Calculated properties

crystal & space group & system & method & result \\
\hline
hexagonal Pt$_{2}$B & P6$_{3}$/mmc & [0001], [11-20] shear strain component = +2.25% & vdW-DF3-opt2 & N(E) within ~0.2 eV of E$_{F}$ 0.574 states/eV per atom; ΔE vs. the undeformed cell -0.205 meV per atom; shearing stress (τ) -0.089 GPa \\
orthorhombic BeTa & Cmcm & - & PBEsol+SOC & N(E) within ~0.2 eV of E$_{F}$ 0.737 states/eV per atom; average v$_{F}$ 3.941 10⁵ m/s \\
tetragonal AuPt$_{2}$Sn & P4/mmm & - & HSE & N(E) within ~0.2 eV of E$_{F}$ 0.377 states/eV per atom; average v$_{F}$ 7.082 10⁵ m/s; Voigt–Reuss–Hill shear modulus 30.93 GPa; aggregate Young's modulus Y (VRH) 88.00 GPa; single-crystal elastic constant C11 220.1 GPa; single-crystal elastic constant C12 179.5 GPa \\
Ti2Zr3WC3 & P3m1 & on the lattice of Ti2Ta3WC3 & GGA-PBEsol & N(E) within ~0.2 eV of E$_{F}$ 0.848 states/eV per atom \\
hexagonal SrMg$_{3}$Cu$_{2}$ & P6/mmm & using the SrMg$_{3}$Ag$_{2}$ cell parameters & TPSS & N(E) within ~0.2 eV of E$_{F}$ 0.527 states/eV per atom \\
monoclinic V$_{2}$Au & C2/m & - & DFT-LDA & N(E) within ~0.2 eV of E$_{F}$ 1.008 states/eV per atom \\
tetragonal WNi$_{2}$Al & P4/mmm & - & r²SCAN & N(E) within ~0.2 eV of E$_{F}$ 0.870 states/eV per atom; average v$_{F}$ 3.598 10⁵ m/s; direction-averaged Drude plasma frequency 5.927 eV; ħω_p,ab 6.394 eV; c-axis unscreened plasma energy 4.861 eV; ρ$_{0λ}$ averaged over transport directions 6.665 10⁻¹⁶ Ω m² \\
orthorhombic MgAsTe & Pmn2$_{1}$ & - & DFT-LDA & N(E) within ~0.2 eV of E$_{F}$ 0.444 states/eV per atom \\